Simulation summary

With rev-vdW-DF2, we obtain for substitutional Ga on one Si site 1.9 Å below the Si-terminated PtSi(011) surface (lattice constants ordered b < a < c) a vertical offset of Ga above the highest atoms of the clean substrate of -1.93 Å, a Ga offset from the lattice site of 0.08 Å, a distance from the gallium atom to its nearest platinum neighbor of 2.52 Å, a distance from the gallium atom to its nearest silicon neighbor of 2.76 Å, a net charge on gallium (Bader partitioning) of 0.67 e and a max. host atom displacement of 0.14 Å. With ωB97M-V/SMD//B3LYP-D4, we obtain for the aqueous cleavage of the Ge-Cl bond of Ge(OH)3-Cl by HF with H3O⁺ (reactants plus 3 explicit H2O, preformed etchant complex conc. 1 M, associative mechanism) (remark: this method missed its lab check) a ΔG‡(25 °C, largest rise from reactants or any earlier minimum) of 43.4 kJ/mol and a log10 of the pseudo-first-order Eyring rate constant per bond in s⁻¹ at 25 °C and 1 mol/L preassociated etchant of 5.2.